First-principles data

r2SCAN+rVV10 gives isolated Ag atom on free-standing monolayer 1H-MoS2 stretched biaxially by 4%, with two closest-spaced S vacancies on opposite faces (adatom at its adsorption site, supercell with 79 sheet atoms) an absolute HOMO level on the vacuum scale, atom side of -5.43 eV and an ε_LUMO relative to E_vac on the atom's side of -4.93 eV.